First-principles data

## LiMn2O2(PO4)2 [P1]
r2SCAN+U results
hole mass (at 5° from c): 1.7 m_e
hole mass (at 29° from the normal to the ac plane): 14 m_e

## BaSnV2O8 [#147]
r²SCAN results
hole mass (in the ab plane): 3.5 m_e
hole mass (along c): 3.0 m_e

## SrNiRu2O8 [#12]
r2SCAN+U results
hole mass (along b): 2.3 m_e
hole mass (along a): 11 m_e

## monazite-type BiPO4 [#14]
r²SCAN results
hole mass (at 6° from c): 1.4 m_e
hole mass (along b): 3.7 m_e
hole mass (at 6° from the normal to the bc plane): 4.9 m_e

## Na5CuO2(OH)2 [#62]
r²SCAN results
hole mass (along b): 13 m_e

## Pb4IF7 [Cmcm]
r²SCAN results
hole mass (along c): 0.62 m_e
hole mass (along a): 0.73 m_e

## Np2O2Te [I4/mmm]
r²SCAN results
hole mass (in the ab plane): 7.7 m_e
hole mass (along c): 7.4 m_e

## Ta3SBr6Cl [#156]
r2SCAN+rVV10 results
hole mass (in the ab plane): 6.7 m_e
hole mass (along c): 8.6 m_e

## Rb2CoI4 [#11]
r2SCAN+U+rVV10 results
hole mass (along b): 1.4 m_e
hole mass (at 2° from the normal to the bc plane): 5.3 m_e
hole mass (at 2° from c): 14 m_e

## Tl2SrSnCl6 [#146]
r2SCAN+rVV10 results
hole mass (in the ab plane): 1.9 m_e
hole mass (along c): 8.1 m_e

## BaAlH5 [#33]
r²SCAN results
hole mass (along b): 0.59 m_e
hole mass (along a): 0.88 m_e
hole mass (along c): 0.99 m_e

## HoYNBr3 [C2/m]
r2SCAN+rVV10 results
hole mass (along b): 1.0 m_e